Task: estimate the DFT (PBEsol) result for the band of the C-C stretch of CH3 bonded to C (mixed with the symmetric N-C stretch of CH2 bonded to C and N; rock of CH3 bonded to C; the higher in wavenumber of 2 such; 5 modes per cell) at the reacting site after the step O-H* + Hf(NEt2)4 → O-Hf(NEt2)3* + HNEt2 on (101)-oriented alpha-cristobalite SiO2 with 4.9 Q3 Si-OH surface sites per nm² (cell area 1.6 nm²) (remark: the product may have lower forms).
Answer: avg. bond length (stretching bonds) 1.521 angstrom